According to SOGGA11, ZrTa7Co2Ni2 in Cmm2, orthorhombic (remark: doubtful: it includes the strain energy of another functional's geometry) has an energy of mixing from Ta4CoNi and Zr4CoNi in the Cmme structure of 7.035 meV/atom.